Task: estimate the r2SCAN+rVV10 result for Ba6N3H2I in P-3m1.
Answer: E_f -0.9 eV/atom

Q: What does DFT-r2SCAN give for MgMnAu4 intermetallic in P4/mmm, No. 123?
A: The E_f is -0.4 eV/atom.